First-principles data

- anti-CdI2-type Ag₂F, substitutional C impurity at the F site, C doping level: 11.1%: DFT-PBEsol density of states within about 0.4 eV of the Fermi energy 0.241 states/eV per atom
- rock-salt PbS, (0 0 1) slab, t_film = 17.7 Å: MACE-MPA-0 (machine-learned potential) specific surface energy 0.16 J m⁻²
- TiMo [Cmmm], (010) surface, 13.8 Å film: DFT-r2SCAN (remark: doubtful: it includes the strain energy of another functional's geometry) specific surface energy 2.36 J m⁻²
- GeSi2 [C2/m], (100) surface, 17.5 Å film, hydrogen-capped: DFT-PBEsol CBM depth below vacuum 3.81 eV
- B2 RuAl [Pm-3m], (110) surface, 16.8 Å film: DFT (LDA) density of states within about 0.2 eV of the Fermi energy 0.869 states/eV per atom
- In4TeSeS2 [Cm], sheet, 2 layers: DFT (LDA) (remark: doubtful) CBM depth below vacuum 4.68 eV
- Ti3WTe6S2, sheet: revPBE net spin moment 0.09 μ_B/atom
- WMoSe₂Te₂ [P3m1], substitutional I impurity at the Se site (next to 3 W), sublattice concentration 1/8: PBE+D3(BJ) a 3.393 Å, c-axis lattice parameter 13.31 Å, ⟨d⟩ from the doped site to its 3 NNs 2.748 Å, relative change in mean atomic volume 1.185 %
- GeSi9 [R3m], As substituting for Si (site 5 of 9), 1 in 36: DFT-r2SCAN substitution energy E_sub 0.43 eV
- Cu, (0001) thin film, film thickness ~14 Å: DFT-PBEsol density of states within about 0.2 eV of the Fermi energy 0.333 states/eV per atom
- TaCuAl10 [P-1], neutral Al vacancy (next to 9 Al and 3 Cu), 36-atom cell, from the pure elements: MACE-MPA-0 (machine-learned potential) energy of formation 0.56 eV
- zinc-blende InN, (1 1 0) slab, t_film = 3.5 Å: DFT-PBEsol CBM depth below vacuum 4.36 eV [lab value: InN (P63mc): electron affinity = 5.8 eV]
- P2Se3 [P21/c], sheet, 2 layers: PBE+D4 computed band-gap energy 1.59 eV
- CuPt-type InAlP₂: DFT-PBEsol (remark: doubtful: it includes the strain energy of another functional's geometry) ΔE_f -0.36 eV/atom
- TiTaC₂ [R3̄m], substitutional Nb impurity at the Ta site, sublattice concentration 1/7: DFT-PBEsol substitution energy E_sub 0.18 eV
- sphalerite-type CdSe, (1 1 0) slab, t_film = 6.4 Å: PBE+D3(BJ) CBM depth below vacuum 4.07 eV [lab value: CdSe (wurtzite, P63mc): electron affinity = 4.95 eV (300 K)]